Computed values

HSE06 ΔSCF on r2SCAN+rVV10 geometries run on bare β-Si3N4(0001), surface N atom (bonded to H and 2 Si; 0.3 Å below the adsorbate-free surface's top heavy atom) beside reacted H2S (split into SH (on Si) and H (on N)), coverage 0.67 per nm² (remark: its lab check passed, but had no case like this; the surface is metastable, as it has a lower form; other products may be lower) finished: core-level N 1s binding energy (from the vacuum level of the adsorbate-free surface, calibrated to one measured line) = 403.32 eV, core-level N 1s binding-energy shift (relative to the substrate's own line) = 0.66 eV
r2SCAN ΔSCF on r2SCAN+rVV10 geometries run on amorphous SiO2 with 4.1 OH groups/nm², N atom (in C9H24HfN3; bonded to 2 C and Hf; accepting an H bond from O) of the adsorbed product of the step O-H* + Hf(NEtMe)4 → O-Hf(NEtMe)3* + HNEtMe, coverage 0.69 per nm² (remark: its lab check passed, but had no case like this; one small patch, and a learned potential made the glass; the surface is metastable, as it has a lower form; the product may have lower forms) finished: core-level N 1s binding energy (from the vacuum level of the adsorbate-free surface, calibrated to one measured line) = 403.67 eV
r2SCAN ΔSCF on r2SCAN+rVV10 geometries run on amorphous Al2O3 with 7.2 OH per nm², N atom (bonded to 2 C and Si, and to Al of the surface) of intact adsorbed SiH3(NEt2), coverage 0.90 per nm² (remark: its lab check passed, but had no case like this; one small patch, and a learned potential made the glass; the surface is metastable, as it has a lower form) finished: core-level N 1s binding energy (from the vacuum level of the adsorbate-free surface, calibrated to one measured line) = 404.80 eV
PBEsol ΔSCF on r2SCAN+rVV10 geometries run on Si(100)-(2×1), with one NH2 and one H on each dimer, and every NH2 on the same side of the row, surface N atom (bonded to 2 H and Si, and to Mo of the adsorbate; 0.1 Å above the adsorbate-free surface's top heavy atom; one of 2 alike) beside reacted MoO2Cl2 (split into Cl2MoO (on N) and O (on Si)), coverage 0.85 per nm² (remark: its lab check passed, but had no case like this; other products may be lower) finished: core-level N 1s binding energy (from the vacuum level of the adsorbate-free surface, calibrated to one measured line) = 403.12 eV
PBEsol ΔSCF on r2SCAN+rVV10 geometries run on hydroxylated (-111) surface of monoclinic HfO2 with 2.3 terminal and 2.3 bridging OH groups per nm², N atom (in C4H12NSi; bonded to 2 C and Si, and to Hf of the surface) of the adsorbed product of the step O-H* + SiMe2(NMe2)2 → O-SiMe2(NMe2)* + HNMe2, coverage 0.76 per nm² (remark: its lab check passed, but had no case like this; the product may have lower forms) finished: core-level N 1s binding energy (from the vacuum level of the adsorbate-free surface, calibrated to one measured line) = 404.10 eV
RPBE ΔSCF on r2SCAN+rVV10 geometries run on bare Ru(0001), N atom (bonded to 2 C and Hf, and to Ru of the surface; one of 3 alike) of intact adsorbed HfCp(NMe2)3, coverage 0.99 per nm² (remark: its lab check passed, but had no case like this) finished: core-level N 1s binding energy (from the Fermi level, calibrated to one measured line) = 398.96 eV